Simulation summary

crystal	system	functional	remark	log10 of the ratio of the uptake rate on Ru(0001) to that on HfO$_{2}$ at 150 °C	log10 of the ratio of the uptake rate on Ru(0001) to that on HfO$_{2}$ at 250 °C	log10 of the ratio of the uptake rate on Ru(0001) to that on HfO$_{2}$ at 350 °C
clean ruthenium (0001) versus OH-terminated amorphous HfO$_{2}$ (6.7 OH/nm²)	initial uptake of HfCl4 after the inhibitor thiophene (100 Pa; a layer with a one-molecule gap in each cell wherever it stays), precursor at 10 Pa	transition-state theory on r²SCAN+rVV10 (no better than guessing on published processes)	this method missed its lab check on sticking probabilities; first steps on ideal surfaces, not a film's selectivity; one patch of a glass that a learned potential made; this approach missed its lab check on selectivity; uptake on HfO2 may be too high; uptake on Ru(0001) may be too high	0.0	0.0	0.0